Calculated properties

Q: What does BEEF-vdW give for Ni substituting for Ir in YTiNbIr2 (I-4m2) (1 in 10) (remark: doubtful: it includes the strain energy of another functional's geometry)?
A: The substitution energy E_sub is 1.3 eV.

Q: What does HISS+SOC give for the (100) facet of MgAuZn2 (#139) (film 8.1 angstroms in thickness)?
A: The calculated bandgap energy is 0.0 eV.

Q: What does DFT (PBEsol) give for the neutral V_Pu defect in C15 PuPt2 (Pt-rich limit, 24-atom supercell)?
A: The formation energy E_f is 0.2 eV.

Q: What does DFT (PBEsol) give for Ir8Cu (#139) (remark: without LO-TO splitting)?
A: The highest phonon wavenumber at q = 0 (without LO–TO splitting) is 201 cm-1.